Simulation summary

Ir2CuZn (P4mm), +0.75% uniaxial strain along [100]; r2SCAN+rVV10; atomic volume: 13.3 Å3/atom
Ca5OSe4 (I-4m2); optB86b-vdW (remark: doubtful); harmonic mean of the directional hole effective masses: 2.924 m_e
Zr2Ta2SiGe (Imma), +1% biaxial strain in the (001) plane; r2SCAN meta-GGA (remark: without LO-TO splitting); top zone-centre optical mode: 343 cm^-1
La2Se2Po (C2/m); DFT-LDA; atomic volume: 32.0 Å3/atom
InAsS4 (I-4); r2SCAN+D4; harmonic mean of the directional hole effective masses: 0.920 m_e
MgSiO3 post-perovskite (Cmcm); PET-OMat-S+D3(BJ) (machine-learned potential); κl,avg (300 K): 17.95 W m⁻¹ K⁻¹; isotopically pure lattice thermal conductivity κ_pure at 300 K, averaged over x, y and z: 18.25 W m⁻¹ K⁻¹; vs expt.: MgSiO3 (enstatite, Pbca): thermal conductivity 4.34 W/(m K) (293 K)
MgZnSi (F-43m); HSE06 hybrid DFT (remark: doubtful); enthalpy of mixing ΔH_mix from the Fm-3m end members Mg2Si and Zn2Si: -10.37 meV atom⁻¹
AgZn2Al (I-4m2); GGA-PBEsol; D(E) averaged from about 0.2 eV below to about 0.2 eV above EF: 0.313 states/eV per atom; Fermi-surface average of vF: 11.57 10⁵ m/s; shear modulus (VRH average): 8.86 GPa; Young's modulus (Voigt–Reuss–Hill average): 25.77 GPa; elastic constant C11: 134.5 GPa; elastic constant C12: 79.87 GPa
Sr2K2NiO2S2 (I4/mmm), on the lattice of Sr2K2NiO2Se2; r2SCAN meta-GGA; minimum optical phonon frequency ω_min at the Γ point (imaginary modes negative): -67.84 cm^-1
FeCd2Ag (P4/mmm), +1% biaxial strain in the (001) plane; HSE12s; calculated energy band gap: 0.00 eV
La4Ag2O (I4/mmm); HSE06 hybrid DFT; elastic constant C33: 86.41 GPa; elastic constant C44: 14.10 GPa; ν (Hill average): 0.352; polycrystalline longitudinal elastic wave velocity vl: 3.561 km/s; S-wave velocity of the polycrystalline material: 1.702 km/s; elastic-constant Debye temperature TD: 188.4 K
Pb5Sb2OTe (P4/mmm); HSE06 hybrid DFT; D(E) averaged from about 0.2 eV below to about 0.2 eV above EF: 0.104 states/eV per atom